{"compound": "C15 TaCo2", "space_group": "Fd-3m", "system": "Pt substituting for Co, 1 in 16", "method": "r2SCAN meta-GGA", "density of states within about 0.4 eV of the Fermi energy [states/eV per atom]": 1.104, "DOS spin polarization near EF [%]": -6.18, "net μ_spin per cell [μ_B]": 26.14, "highest spin moment of any atom [μ_B]": 1.787}
{"compound": "Heusler ZnNi2Ge", "system": "V_Zn⁰ defect, 32-atom cell", "method": "revPBE", "density of states within about 0.4 eV of the Fermi energy [states/eV per atom]": 0.537}
{"compound": "TiSe2 (titanium(IV) selenide)", "system": "Hf_Ti defect in a sheet, 8.33% Hf", "method": "DFT (PBE)", "remark": "doubtful", "density of states within about 0.4 eV of the Fermi energy [states/eV per atom]": 0.256}
{"compound": "TiZrN2", "space_group": "R-3m", "method": "DFT (PBEsol)", "density of states within about 0.4 eV of the Fermi energy [states/eV per atom]": 0.363}